Simulation summary

[r2SCAN+rVV10] Sr5Ag2Bi5 (space group C2/m): average Bader volume per Sr atom = 21.5 Å^3, average Bader volume per Ag atom = 26.7 Å^3, average Bader volume per Bi atom = 46.6 Å^3
[r2SCAN+rVV10] CePtCl6 (space group No. 12): average Bader volume per Ce atom = 18.1 Å^3, average Bader volume per Pt atom = 19.8 Å^3, average Bader volume per Cl atom = 29.8 Å^3
[DFT (r2SCAN)] PdGaGe (space group No. 216): average Bader volume per Pd atom = 19.3 Å^3, average Bader volume per Ga atom = 15.2 Å^3, average Bader volume per Ge atom = 18.2 Å^3
[DFT (r2SCAN)] MoPdAu (space group I4mm): average Bader volume per Mo atom = 13.9 Å^3, average Bader volume per Pd atom = 15.6 Å^3, average Bader volume per Au atom = 17.8 Å^3